One NO molecule in SiO2 (amorphous, low density) (at one cell's bottleneck, in a ring of 8 Si and 8 O atoms, centred 2.39 Å from the nearest atom of the undisturbed glass, closest contact N to O 2.58 Å) was studied in rev-vdW-DF2 on r²SCAN+rVV10 geometries (remark: not checked against measurements; the glass is a bond-switching model; the search can miss sites where the gas takes an electron or reacts), where its permeation activation energy EP (maximum along the most favorable pathway through the glass, measured from the free gas) equals 0.41 eV and its Ea for diffusion (highest transition state on the easiest route through the glass vs. the most stable site) equals 0.65 eV.